Calculated properties

crystal & symmetry & system & method & remark & result \\
\hline
O vacancy close to the interface between SiO2 and the underlying Si3N4 & - & site in the amorphous SiO2 film, 1.5 Å off interface 1, CN = 2 (Si), electron chemical potential at the a-Si3N4 VBM, with respect to O2 molecules & r2SCAN meta-GGA & one site in one model; includes a wider rearrangement of the stack; not checked against measurements & formation energy of the 0 charge state 5.00 eV \\
a-InGaZnO (In:Ga:Zn = 1:1:2) & - & O atom (bonded to 1 In and 2 Zn; 3.61 Å from the defect) at interstitial H (charge +1; as a hydroxyl; nearest metals In at 2.5 Å, In at 2.6 Å, Zn at 2.7 Å, In at 2.8 Å and Zn at 2.8 Å) & LAK on r²SCAN geometries & such values missed their lab check; a learned potential made the glass & NQCC C_Q for ¹⁷O -2.17 MHz \\
a-InGaZnO (In:Ga:Zn = 1:3:2) & - & In atom (neighbours O at 2.11, 2.14, 2.14, 2.16 and 2.35 Å; nearest metal Ga at 2.97 Å; 2.27 Å from the defect) at an O vacancy (charge +2; the missing O was bonded to 1 In, 1 Ga and 1 Zn; nearest metals Zn at 1.7 Å, Ga at 2.0 Å, In at 2.3 Å, Ga at 2.6 Å and Ga at 2.8 Å) & r²SCAN ΔSCF & not checked against measurements; a learned potential made the glass; without the cell's charged background, about 0.2 eV higher per unit of positive charge & XPS chemical shift ΔE_b of the In 3d level relative to its mean in the defect-free film 0.81 eV \\
low quartz (silica) & - & defect pair of a H interstitial defect and a H interstitial defect (H_i–H_i), M_tot = 1 μ_B at q = -1, M_tot = 0 μ_B at q = -2 & HSE06 hybrid DFT & one charge is never the lowest (negative U); the pair isn't bound at some charges; such energies were too low in their lab check & Franck-Condon photoionization energy for electron release from charge -2 4.46 eV; vertical emission energy for radiative capture of a hole by the defect in charge state -2 3.36 eV \\
the gas-phase ion-pair formation e⁻ + TaO(OMe)2 → Ta(OMe)2⁺ + O⁻ + e⁻ & - & - & r²SCAN-D4//ωB97X-D3(BJ) & not checked against measurements; a ground state's spin is unsure & 0 K thermochemical threshold energy 12.89 eV \\
wurtzite gallium nitride & No. 186 & defect pair of substitutional Sc on the Ga site and a Ga monovacancy (Sc_Ga–V_Ga), M_tot = 3 μ_B at q = 0, M_tot = 2 μ_B at q = -1 & HSE06 hybrid DFT & the spin is unsure & transition level ε(0/−) measured from the VBM 1.32 eV; transition level ε(0/−) measured down from the CBM 1.89 eV \\
Pca2_1 Hf0.5Zr0.5O2 (001) slab in vacuum (6 cation layers) & - & polar axis: c, cation order: alternating Hf/Zr planes, cell: 1×2 (53 Å²), adsorbates per cell: 2 OH⁻ (positive face) and 2 H⁺ (negative face) & r²SCAN+rVV10 & not checked against measurements & out-of-plane distance between metal-ion layers 1 and 2, numbered from the positively poled face 2.417 Å; out-of-plane distance between metal-ion layers 2 and 3, numbered from the positively poled face 2.521 Å; out-of-plane distance between metal-ion layers 3 and 4, numbered from the positively poled face 2.514 Å; out-of-plane distance between metal-ion layers 4 and 5, numbered from the positively poled face 2.546 Å; out-of-plane distance between metal-ion layers 5 and 6, numbered from the positively poled face 2.562 Å \\
reactant complex of the gas-phase ligand exchange Ni(tmeda)Cl2 + Si2H6 → NiH(tmeda)Cl + SiH3SiH2Cl & - & triplet; tmeda: tetramethylethylenediamine & ωB97X-V & - & d(Si–Cl) for the bond formed by the reaction 3.50 Å; silicon-chlorine bond order from Mayer analysis for the bond that the reaction forms 0.03 \\
reaction CN* → C* + N* on Al-terminated θ-CuAl2(001) & - & - & r²SCAN+rVV10//rev-vdW-DF2 & the same calculation in rev-vdW-DF2 missed its lab check; the surface itself rearranges & intrinsic activation energy of the surface step, from the adsorbed reactant 1.66 eV \\
monoclinic HfO2(-111) hydroxylated to 2.3 OH/nm² at terminal sites and 2.3 OH/nm² at bridging sites & - & reaction HfCl4 → HfCl3* + Cl*, 1.31 nm² periodic slab model & rev-vdW-DF2//r²SCAN+rVV10 & r2SCAN+rVV10 missed its lab check on barriers; a higher saddle may lie on the way; other bonds change too & transition-state energy relative to the adsorbed state 0.34 eV; apparent barrier (transition state vs. separated reactants) -2.14 eV \\
clean (0001) surface of ruthenium in comparison with amorphous SiO2 bearing 4.1 OH per square nanometer & - & initial uptake of tris(dimethylamino)silane after the inhibitor (dimethylamino)trimethylsilane (100 Pa; a layer with a one-molecule gap in each cell wherever it stays), precursor partial pressure 10 Pa & transition-state theory on optB88-vdW//r²SCAN+rVV10 (no better than guessing on published processes) & r2SCAN+rVV10 missed its lab check on sticking probabilities; first steps on ideal surfaces, not a film's selectivity; one patch of a glass that a learned potential made; the slab has a lower form; this approach missed its lab check on selectivity; uptake on Ru(0001) may be too high; uptake on SiO2 is rough & log10(R_Ru(0001)/R_SiO2) for uptake at 150 °C 7.9; log10(R_Ru(0001)/R_SiO2) for uptake at 250 °C 7.8 \\
a-InGaZnO (In:Ga:Zn = 4:2:3) & - & Zn atom (bonded to 4 O at 1.91 to 2.17 Å), no defects, quench #1 & r²SCAN with semicore states & such values missed their lab check; a learned potential made the glass & ⁶⁷Zn NQCC (C_Q) -21.0 MHz \\
Al(CH3)F* dissociation into AlF* and CH3* on Mo(110) & - & - & optB88-vdW//rev-vdW-DF2 & the same calculation in rev-vdW-DF2 missed its lab check; no saddle, as the path falls straight to the products & maximum energy along the proposed reaction path, relative to the adsorbed reactant 0.14 eV \\
a-InGaZnO (In:Ga:Zn = 2:1:3) & - & In atom (neighbours O at 2.08, 2.09, 2.18, 2.20 and 2.31 Å; H at 2.02 Å; nearest metal Zn at 3.00 Å; 2.02 Å from the defect) at interstitial H (charge 0; as H on metal; nearest metals Zn at 1.7 Å, In at 2.0 Å, Zn at 2.8 Å, Zn at 2.9 Å and Zn at 3.0 Å) & r2SCAN meta-GGA & a learned potential made the glass; the structure isn't a minimum in HSE06; this method's Ga and In couplings were 30 to 70% too small in two measured radicals; the isotropic part lacks core polarization; this form is never the stable one in HSE06 & ¹¹⁵In Fermi contact hyperfine coupling -121 MHz; principal value of A(¹¹⁵In) with the smallest magnitude -82.0 MHz; ¹¹⁵In A-tensor principal value (middle by absolute value) -138 MHz; ¹¹⁵In hyperfine coupling tensor principal component (largest in magnitude) -143 MHz \\
the gas-phase reaction Cu(acac)(thf) → Cu(acac) + THF & - & acac: acetylacetonato, thf: tetrahydrofuran & a collision-limit estimate on PBE0-D3(BJ) & not checked against measurements & log10 of an upper bound on the high-pressure rate constant in s⁻¹ at 200 °C 9.2; log10 of an upper bound on the high-pressure rate constant in s⁻¹ at 300 °C 10.8; log10 of an upper bound on the high-pressure rate constant in s⁻¹ at 400 °C 11.8 \\
Mo6SbS8 & R-3 & r2SCAN structure & r2SCAN meta-GGA & - & average Fermi velocity 1.99 ×10⁵ m/s \\
clean (100) surface of silicon with p(2×2) ordering of buckled dimers & - & Cl atom (bonded to Si of the surface; one of 2 alike) of reacted SnCl4 (split into Cl2Sn (on Si) and 2 × Cl (on Si)), adsorbate coverage of 0.85 per nm² & HSE06 ΔSCF on r²SCAN+rVV10 geometries & its lab check passed, but had no case like this; other products may be lower & Cl 2p3/2 binding energy (referenced to the vacuum level of the adsorbate-free surface, calibrated to one measured line) 204.10 eV \\
gaseous SiMe2(OMe)⁺ & - & singlet, cation of: methoxodimethylsilicon & ωB97X-D3(BJ) & - & zero-point vibrational energy (ZPVE) 3.183 eV \\
a free-standing (0001) film of 2 cation layers cut from wurtzite (P63mc) ZnO & - & 2×2 cell, with 2 × (F⁻ added on the positive face and H⁺ added on the negative face) per 36 Å² cell & one-shot HSE06 on r²SCAN+rVV10 orbitals and geometries & this method missed its lab check; sensitive to the arrangement of H; the k-mesh can miss a band edge & E_vac − E_VBM(bulk) at the positive polar surface 7.88 eV; ionisation energy I from bulk E_v at the surface with negative bound charge 6.24 eV \\
reaction Al(C2H5)3F* + TaF4* → Al(C2H5)2F* + Ta(C2H5)F4* on the Al-terminated Al3Ta(110) surface & - & - & r²SCAN+rVV10//rev-vdW-DF2 & this method puts whole depositions too far uphill & reaction energy with each species adsorbed separately -0.64 eV \\
interstitial Ti in amorphous TaN & - & largest-void insertion with ionic relaxation, mean of the per-site values & r2SCAN meta-GGA & a learned potential made the glass & Ti Bader charge in the transition state for the lowest-barrier migration hop 1.56 e; Ti Bader volume in the transition state for the lowest-barrier migration hop 10.2 Å3; atomic magnetic moment of Ti at the saddle of the minimum-barrier hop 0.0 μ_B; nearest-neighbour distance of Ti at the saddle point of the lowest-barrier hop 1.98 Å \\
SiH2I2 adsorbate on non-crystalline InGaZnO4 with an areal density of 6.9 OH groups per nm² & - & coverage 0.86 per nm², reacted: split into SiH2 (on O), I (on Zn) and I (on In), 2 I-Si bonds opened & HSE06-D3//r²SCAN+rVV10 & not checked against measurements; one small patch, and a learned potential made the glass; the surface is metastable, as it has a lower form; other products may be lower & reactive adsorption energy from the gas (negative if exothermic) -3.92 eV \\
isolated neutral Zr–Zr atom pair & - & lowest unrestricted SCF solution located & scalar-relativistic ωB97M-V & unlike r2SCAN's & number of excess majority-spin electrons at a distance of 0.3 Å 2; number of excess majority-spin electrons at a distance of 0.4 Å 0.00; number of excess majority-spin electrons at a distance of 1.3 Å 2; number of excess majority-spin electrons at a distance of 1.4 Å 2; number of excess majority-spin electrons at a distance of 1.5 Å 2; number of excess majority-spin electrons at a distance of 1.6 Å 2 \\
a-InGaO (In:Ga = 3:1) & - & O atom (neighbours Ga at 1.86 Å (which has 4 O), In at 2.20 Å (5 O), In at 2.20 Å (6 O), In at 2.25 Å (5 O)), no defects, quench #4, broadening = 1 eV, energy calibrated to expt. ZnO peak & r²SCAN with a full core hole & not checked against measurements; a learned potential made the glass & O K-edge XANES peak height (absolute cross section, peak 1 of 2) 1.14 Mb; maximum cross-section σ_max of O K-edge absorption peak 2 of 2 0.98 Mb \\
platinum (111) surface, bare before adsorption, with 11.2 × 10¹⁴ O atoms/cm² adsorbed & - & reaction H2O(g) → O(surface) + H2(g), in-plane supercell area: 0.80 nm2 & rev-vdW-DF2//r²SCAN+rVV10 & r2SCAN+rVV10 missed its lab check; a rebuilt layer, which a real surface needn't reach; r2SCAN+rVV10's magnetism here may be an artefact & average ΔE of reaction over the coverage range from zero to the present coverage 1.50 eV \\
AB-type thermal ALD of PtSi (A = PtF6, B = SiH3CH3) on Si-terminated PtSi(011) (cell axes b < a < c) & - & doses: 10 Pa for 2 s then 100 Pa for 10 s, with 5 s purges & a mean-field microkinetic model on r²SCAN+rVV10//rev-vdW-DF2 (worse than guessing on published processes) & this model missed its lab check; some by-products' volatility is assumed; saturation is unsure, as dense layers rebuild the surface; a dose's limit may be the assumed depth at some temperatures; near this end, the outcome rests on a by-product's vapour pressure, which is very unsure & T_min of the ALD window (scan range 50–400 °C) 250 °C \\
reaction Rh(CH2CHCHCH2)(Cp)* + O* → Rh(CH2CHCHCH)(Cp)* + OH* on Rh(111) & - & - & rev-vdW-DF2 & this method puts whole depositions too far uphill & reaction energy with each species adsorbed separately -0.37 eV \\
aqueous cleavage of the Hf-O bond of Hf(OH)3-OZr(OH)3 (a cluster model of doped or mixed HfO2) by F⁻ & - & 3 extra explicit H2O, [etchant] = 1 M, incoming ligand coordinates to the metal first & B3LYP-D4/C-PCM & this method missed its lab check; the metal has fewer neighbors than in many solids, so may react far more easily than its film; the metal may hold too few waters; ωB97M-V's barriers on metals are below measured ones; forms with a further bridge, which can be much lower, were left out & G(top) − G(bottom) at 25 °C for the two points that set the ωB97M-V barrier 49.4 kJ/mol \\
amorphous In-Ga-Zn oxide (In:Ga:Zn = 4:1:1) & - & O atom (neighbours Ga at 1.86 Å (which has 4 O), Zn at 2.01 Å (4 O), In at 2.14 Å (5 O), In at 2.28 Å (5 O); 2.78 Å from the defect) at an O vacancy holding one H (charge +1; as H on metal; the missing O was bonded to 3 In and 1 Ga; nearest metals In at 2.2 Å, In at 2.2 Å, In at 2.3 Å, Ga at 2.4 Å and In at 3.1 Å) & r2SCAN meta-GGA & not checked against measurements; a learned potential made the glass; without the cell's charged background, about 0.2 eV higher per unit of positive charge; with the core hole its sign may differ & initial-state contribution to the O 1s binding energy shift from the average over O atoms in the defect-free film 0.43 eV; defect-induced initial-state shift in the O 1s binding energy of the same atom 0.45 eV \\
otherwise adsorbate-free β2(2×4) GaAs(001) & - & reaction H2(g) + Cl* → H* + HCl(g) (exchange with a surface group; the molecule's H atom bonds to the surface group's Cl atom, and the rest of the molecule stays on the surface) at a surface Ga atom at the trench's edge, with an H-terminated As neighbour, 2.55 nm² supercell & r²SCAN+rVV10 & - & R(H-Cl) in the transition-state geometry, new bond 1.95 Å; TS bond length of the H–H bond that is cleaved 0.82 Å; R(Ga-Cl) in the transition-state geometry, bond broken 3.35 Å; lower-bound estimate of the transition structure's imaginary frequency 149 cm⁻¹ \\
rutile TiO2 & P42/mnm & Fe on Ti's site, charge +2, spin 2, about Cs symmetry, nucleus: Fe with 6 O at 1.76 to 1.91 Å, part of the defect and with the most spin & DD-PBE0 on HSE06 geometries & - & N↑ − N↓ in the atom's Voronoi cell 2.349 electrons \\
polar o-ZrO2 with 6.25% of the cations replaced by Al and 1.56% of the O sites left vacant as compensation & - & epitaxially strained to the (111) plane of the polar phase at +1% biaxial strain, in its own lowest-energy orientation, single Zr30Al2O63 SQS & r²SCAN+rVV10 & - & average Bader charge per Al atom 2.59 e; average Bader charge per Zr atom 2.69 e; average Bader charge per O atom -1.36 e \\